PBEsol+DMFT predicts that Pt4Ti3 (I4/mmm) has a max. long-lived d moment (PM state) of 0.163 Bohr magnetons, a highest instantaneous on-site magnetic moment of the d electrons of 1.574 Bohr magnetons and a QP mass enhancement of 1.132.
PBEsol+DMFT predicts that AuNi2Zn (C2/m) has a max. long-lived d moment (PM state) of 0.231 Bohr magnetons, a highest instantaneous on-site magnetic moment of the d electrons of 0.972 Bohr magnetons and a QP mass enhancement of 1.951.
PBEsol+DMFT predicts that AlN2Nb4Si (P-6m2) has a max. long-lived d moment (PM state) of 0.094 Bohr magnetons, a highest instantaneous on-site magnetic moment of the d electrons of 1.693 Bohr magnetons and a QP mass enhancement of 1.092.
PBEsol+DMFT gives LaRh2Zn3 (P6/mmm) (-1% [1-100] uniaxial strain) a max. long-lived d moment (PM state) of 0.046 Bohr magnetons, a highest instantaneous on-site magnetic moment of the d electrons of 1.072 Bohr magnetons and a QP mass enhancement of 1.054.
PBEsol+DMFT gives InNi2Sb (P-6m2) a max. long-lived d moment (PM state) of 0.066 Bohr magnetons, a highest instantaneous on-site magnetic moment of the d electrons of 0.975 Bohr magnetons and a QP mass enhancement of 1.258.
PBEsol+DMFT gives WTaPd4 (P4/mmm) a max. long-lived d moment (PM state) of 0.015 Bohr magnetons, a highest instantaneous on-site magnetic moment of the d electrons of 0.773 Bohr magnetons and a QP mass enhancement of 1.022.
PBEsol+DMFT predicts that CoNi7 (Fm-3m) has a max. long-lived d moment (PM state) of 1.343 Bohr magnetons, a highest instantaneous on-site magnetic moment of the d electrons of 1.777 Bohr magnetons and a QP mass enhancement of 2.512.
PBEsol+DMFT predicts that Ni2PdCu3P6 (R-3) has a max. long-lived d moment (PM state) of 0.034 Bohr magnetons, a highest instantaneous on-site magnetic moment of the d electrons of 1.013 Bohr magnetons and a QP mass enhancement of 1.042.